Simulation summary

Crystal	Case	Theory	Remark	net Ir gain per ALD cycle at a substrate temperature of 400 °C [atoms/nm²]
thermal ALD of Ir on Ir(111) from Ir(CH2CHCHCH2)Cp, then O3, then H2	doses: 10 Pa for 2 s then 100 Pa for 10 s then 100 Pa for 10 s, with 5 s purges	a mean-field microkinetic model on rev-vdW-DF2 (worse than guessing on published processes)	this model missed its lab check; the model has no sink for the precursor's carbon, so any that stays limits growth; no growth of Ir; that may be false, as this functional puts deposition too far uphill	0.078